Within PBEsol, Al1 Mo3 W2 (Pm) ((100) biaxial strain, ε = +2%) is found to have a mean atomic volume of 15.7 Å³ per atom.
Ba1 Hf3 O9 Sr2 (P3̄m1) was studied in PBE, where its CBM effective mass equals 0.48 m₀.
Within MACE-MPA-0 (machine-learned potential), Ni1 Rh5 Ti4 (P4/mmm) is found to have a C11 of 164.1 GPa, a C12 of 193.6 GPa, a C13 of 134.9 GPa, a C33 of 255.8 GPa and a C44 of 50.70 GPa.
Ag3 Ni1 (Pmm2) was studied in PBE, where its mean atomic volume equals 16.1 Å³ per atom.